Calculated properties

Formula & Symmetry & Case & Functional & Remark & Resistivity–mean free path product for transport along a, constant-λ approximation [×10⁻¹⁶ Ω m²] & Resistivity–mean free path product for transport along c, constant-λ approximation [×10⁻¹⁶ Ω m²] & ρλ product (constant mean free path, from the direction-averaged conductivity) [×10⁻¹⁶ Ω m²] \\
\hline
1T-NiTe$_{2}$ & P$\bar{3}$m1, #164 & r²SCAN geometry & DFT-PBEsol & without dispersion, so weakly bound layers or chains may lie too far apart & 13.2 & 14.4 & 13.6 \\